{"formula": "coincidence interface of Ru(0001) with Ti(0001)", "case": "commensurate 16:13 supercell, rotated 13.9°, with Ti strained 2.2%/2.2%", "xc": "PBEsol", "remark": "the same calculation in r2SCAN missed its lab check; an idealized interface; its electronic or magnetic state is unsure", "Wad [J/m^2]": 5.30}
{"formula": "coincidence interface of Si-terminated NiSi2(111) with Ti-terminated TiN(111)", "case": "7:12 surface unit cells, twist angle 10.9°, in-plane strain in TiN of -2.8% and -2.8%", "xc": "r2SCAN+rVV10", "remark": "the same calculation in r2SCAN missed its lab check; an idealized interface", "Wad [J/m^2]": 3.93, "interfacial work of separation, each face keeping its own interfacial atoms [J/m^2]": 3.93}
{"formula": "coincidence interface of W(110) with Al-terminated α-Al2O3(0001)", "case": "11:4 surface unit cells, twist angle 7.1°, in-plane strain in Al₂O₃ of 3% and -3.4%", "xc": "PBEsol", "remark": "the same calculation in r2SCAN missed its lab check; an idealized interface; the partner is strained, as a thick film wouldn't be", "Wad [J/m^2]": 1.59, "interfacial work of separation, each face keeping its own interfacial atoms [J/m^2]": 2.47}
{"formula": "stack of fcc iridium (111) topped by WSi₂ (110) in its C11b phase", "case": "listed bottom to top, 3:1 surface-cell match, strain ≤ 2.3%, close-packed rows parallel", "xc": "PBEsol", "remark": "the same calculation in r2SCAN missed its lab check; an idealized interface", "work of adhesion of WSi₂ on Ir [J/m^2]": 5.02}
{"formula": "C54 TiSi2(001) / 7 atomic planes of N-terminated rock-salt TiN(111) / hcp Ru(0001) junction", "case": "bottom/middle/top, coincidence cell of 3:7:9 surface cells, strained by ≤ 2.7%, close-packed rows at 18° (middle vs bottom) and 19° (top vs middle), c > b > a", "xc": "r2SCAN", "remark": "this method missed its lab check; an idealized interface", "work of adhesion (between the lower TiSi2 and the TiN) [J/m²]": 2.70, "thermodynamic work of adhesion, upper ruthenium on TiN [J/m^2]": 2.65}
{"formula": "coincidence interface of Rh(111) with β-Si3N4(0001)", "case": "25:3 surface unit cells, twist angle 30°, in-plane strain in Si₃N₄ of 2% and 2%", "xc": "PBEsol", "remark": "the same calculation in r2SCAN missed its lab check; an idealized interface", "Wad [J/m^2]": 2.66}
{"formula": "rock-salt TiN(001) / L12 Al3Sc(111) junction", "case": "listed bottom to top, 10:3 surface-cell match, strain ≤ 1.8%, close-packed rows parallel", "xc": "r2SCAN", "remark": "this method missed its lab check; an idealized interface", "work of adhesion between TiN (bottom) and Al₃Sc (top) [J/m^2]": 1.27}
{"formula": "coincidence interface of Al3Sc(111) with N-terminated wurtzite AlN(000-1)", "case": "4:13 surface unit cells, twist angle 13.9°, in-plane strain in AlN of 3.2% and 3.2%", "xc": "r2SCAN+rVV10", "remark": "the same calculation in r2SCAN missed its lab check; an idealized interface; a lower structure may exist; depends a little on the partner's thickness", "Wad [J/m^2]": 3.48}
{"formula": "bcc Mo(110) / Si-terminated fluorite CoSi2(111) junction", "case": "stacking from bottom to top, 12:7 coincidence cell, strain ≤ 1.7%, close-packed rows rotated by 24° from one crystal to the next", "xc": "r2SCAN", "remark": "this method missed its lab check; an idealized interface", "work of adhesion of CoSi₂ on Mo [J/m^2]": 3.73}
{"formula": "Ti-terminated rock-salt TiN(111) / hcp Ru(0001) junction", "case": "stacking from bottom to top, 7:9 coincidence cell, strain ≤ 1.2%, close-packed rows rotated by 19° from one crystal to the next", "xc": "RPBE", "remark": "the same calculation in r2SCAN missed its lab check; an idealized interface", "adhesion work Wa of Ru on underlying TiN [J/m^2]": 4.44}
{"formula": "the bcc W(110) / Rh2Si-terminated MnP-type RhSi(101) junction", "case": "listed from the bottom up, matched at 11:3 surface cells, strained by up to 2.2%, each crystal's close-packed rows turned from the last one's by 4°", "xc": "r2SCAN", "remark": "this method missed its lab check; an idealized interface", "work of adhesion of RhSi on W [J/m^2]": 3.92}
{"formula": "the bcc Mo(110) / C49 HfSi2(001) junction", "case": "listed from the bottom up, matched at 12:3 surface cells, strained by up to 2.9%, each crystal's close-packed rows turned from the last one's by 17°", "xc": "r2SCAN", "remark": "this method missed its lab check; an idealized interface", "work of adhesion of HfSi₂ on Mo [J/m^2]": 3.63}
{"formula": "fcc Rh(111) / 4 atomic planes of fcc Ir(111) / fcc Rh(111) junction", "case": "bottom layer first, strain ≤ 0.8%, close-packed directions parallel, both leads aligned", "xc": "r2SCAN", "remark": "this method missed its lab check; an idealized interface; it has moments that may be an artifact; a lower structure may exist", "adhesion energy per unit area between the Ir and the upper Rh [J/m^2]": 4.80}
{"formula": "bcc Mo(110) / bcc W(110) junction", "case": "layers bottom-up, max. strain 0.3%, close-packed directions parallel", "xc": "RPBE", "remark": "the same calculation in r2SCAN missed its lab check; an idealized interface", "W_adh, W on Mo [J/m^2]": 5.77}
{"formula": "interface of hexagonal close-packed ruthenium (0001) with face-centered cubic iridium (111)", "case": "the lowest in energy of 3 small samples, listed from the bottom up, strained by up to 0.3%, close-packed rows parallel, with about 25% of the atoms exchanged at random between the two interfacial planes", "xc": "r2SCAN", "remark": "this method missed its lab check; the mixing is imposed, and needn't be stable", "work of adhesion Wad of the Ru (lower)/Ir (upper) interface, including the energy of unmixing [J/m^2]": 5.61}
{"formula": "coincidence interface of NiAl(110) with Ru(0001)", "case": "commensurate 8:15 supercell, rotated 30°, with Ru strained -0.2%/-2.2%", "xc": "r2SCAN+rVV10", "remark": "the same calculation in r2SCAN missed its lab check; an idealized interface", "Wad [J/m^2]": 4.31}
{"formula": "(111)-oriented rocksalt-TiN/fcc-Ir heterointerface with Ti termination on the TiN side", "case": "stacking from bottom to top, 13:16 coincidence cell, strain ≤ 0.4%, close-packed rows rotated by 14° from one crystal to the next", "xc": "r2SCAN", "remark": "this method missed its lab check; an idealized interface", "adhesion work Wa of Ir on underlying TiN [J/m^2]": 5.87}
{"formula": "the bcc Mo(110) / 4 atomic planes of rock-salt HfN(001) / bcc Mo(110) junction", "case": "listed from the bottom up, matched at 7:5:7 surface cells, strained by up to 1.7%, each crystal's close-packed rows turned from the last one's by 9° then 9°", "xc": "RPBE", "remark": "the same calculation in r2SCAN missed its lab check; an idealized interface", "thermodynamic work of adhesion, upper molybdenum on HfN [J/m^2]": 2.05}
{"formula": "fcc Rh(111) / 4 atomic planes of CsCl-type NiAl(110) / fcc Rh(111) junction", "case": "listed from the bottom up, matched at 13:7:13 surface cells, strained by up to 1%, close-packed rows parallel, the two leads twinned", "xc": "r2SCAN", "remark": "this method missed its lab check; an idealized interface; it has moments that may be an artifact", "thermodynamic work of adhesion, upper rhodium on NiAl [J/m^2]": 4.14}
{"formula": "bcc Mo(110) / Ir2Si-terminated MnP-type IrSi(101) junction", "case": "listed bottom to top, 15:4 surface-cell match, strain ≤ 2.7%, close-packed rows parallel", "xc": "r2SCAN", "remark": "this method missed its lab check; an idealized interface; a lower structure may exist", "work of adhesion of IrSi on Mo [J/m^2]": 4.08}
{"formula": "the fcc Ir(111) / C2/m CuAl(010) junction", "case": "listed from the bottom up, matched at 21:2 surface cells, strained by up to 1.6%, each crystal's close-packed rows turned from the last one's by 3°", "xc": "RPBE", "remark": "the same calculation in r2SCAN missed its lab check; an idealized interface", "work of adhesion of CuAl on Ir [J/m^2]": 3.50}
{"formula": "fcc-Al(111)/CsCl-structured NiAl(110) heterointerface", "case": "stacking from bottom to top, 10:6 coincidence cell, strain ≤ 0.7%, close-packed rows rotated by 19° from one crystal to the next", "xc": "RPBE", "remark": "the same calculation in r2SCAN missed its lab check; an idealized interface", "work of adhesion of NiAl on Al [J/m^2]": 1.81}
{"formula": "Pd3Si-terminated Fe2P-type Pd2Si(0001) / 4 atomic planes of hcp Ru(0001) / Pd3Si-terminated Fe2P-type Pd2Si(0001) junction", "case": "layers named in order from the bottom, domain matching 3:19:3 in surface cells, strain within 3.3%, close-packed rows offset in azimuth by 3° then 3° relative to the preceding layer, two leads crystallographically aligned", "xc": "PBEsol", "remark": "the same calculation in r2SCAN missed its lab check; an idealized interface; a lower structure may exist", "Wa(Ru/top Pd₂Si) [J/m^2]": 3.34}
{"formula": "the bcc W(110) / Ti-terminated C49 TiSi2(010) junction", "case": "listed from the bottom up, matched at 9:5 surface cells, strained by up to 1.8%, close-packed rows parallel", "xc": "RPBE", "remark": "the same calculation in r2SCAN missed its lab check; an idealized interface; a lower structure may exist", "work of adhesion of TiSi₂ on W [J/m^2]": 3.70}
{"formula": "hcp Ru(0001) / Al3-terminated C15 Al2La(111) junction", "case": "stacking from bottom to top, 13:3 coincidence cell, strain ≤ 1.1%, close-packed rows rotated by 16° from one crystal to the next", "xc": "RPBE", "remark": "the same calculation in r2SCAN missed its lab check; an idealized interface", "work of adhesion of Al₂La on Ru [J/m^2]": 3.12}
{"formula": "stack of fcc rhodium (111) topped by WSi₂ (110) in its C11b phase", "case": "listed bottom to top, 3:1 surface-cell match, strain ≤ 1.7%, close-packed rows parallel", "xc": "RPBE", "remark": "the same calculation in r2SCAN missed its lab check; an idealized interface", "work of adhesion of WSi₂ on Rh [J/m^2]": 4.12}
{"formula": "the CsCl-type RuAl(110) / 4 atomic planes of hcp Ti(0001) / CsCl-type RuAl(110) junction", "case": "listed from the bottom up, matched at 6:10:6 surface cells, strained by up to 1.1%, each crystal's close-packed rows turned from the last one's by 19° then 19°", "xc": "RPBE", "remark": "the same calculation in r2SCAN missed its lab check; an idealized interface; a lower electronic state may exist", "Wa(Ti/top RuAl) [J/m^2]": 3.94}
{"formula": "the fcc Cu(111) / Os2Al3-type Os2Al3(110) junction", "case": "listed from the bottom up, matched at 12:2 surface cells, strained by up to 2.3%, each crystal's close-packed rows turned from the last one's by 12°", "xc": "PBEsol", "remark": "the same calculation in r2SCAN missed its lab check; an idealized interface", "work of adhesion of Os₂Al₃ on Cu [J/m^2]": 3.32}
{"formula": "hcp Ru(0001) – CsCl-type RuSi(110) heterointerface", "case": "listed bottom to top, 15:8 surface-cell match, strain ≤ 0.8%, close-packed rows parallel", "xc": "RPBE", "remark": "the same calculation in r2SCAN missed its lab check; an idealized interface", "work of adhesion of RuSi on Ru [J/m^2]": 3.40}
{"formula": "D023 Al3Zr(114) / 7 atomic planes of N-terminated rock-salt TiN(111) / D023 Al3Zr(114) junction", "case": "stacked bottom to top, 1:8:1 surface unit cells, max. strain 3.6%, parallel close-packed directions, aligned electrodes", "xc": "RPBE", "remark": "the same calculation in r2SCAN missed its lab check; an idealized interface", "work of adhesion at the upper TiN/Al₃Zr interface [J/m^2]": 3.35}
{"formula": "Mo-terminated A15 Mo3Si(001) / 4 atomic planes of hcp Ru(0001) / Mo-terminated A15 Mo3Si(001) junction", "case": "stacking sequence from the bottom, 4:15:4 surface-cell match, coherency strain at most 1.4%, relative azimuthal rotation of close-packed rows between neighbours 14° then 14°", "xc": "RPBE", "remark": "the same calculation in r2SCAN missed its lab check; an idealized interface", "Wa(Ru/top Mo₃Si) [J/m^2]": 3.07}
{"formula": "WSi₂/TiN/WSi₂ heterostructure with C11b (110) leads and a rocksalt (111) spacer that is Ti-terminated and 7 atomic planes thick", "case": "stacking sequence from the bottom, 3:7:3 surface-cell match, coherency strain at most 1%, relative azimuthal rotation of close-packed rows between neighbours 19° then 19°", "xc": "PBEsol", "remark": "the same calculation in r2SCAN missed its lab check; an idealized interface", "work of adhesion at the upper TiN/WSi₂ interface [J/m^2]": 4.73}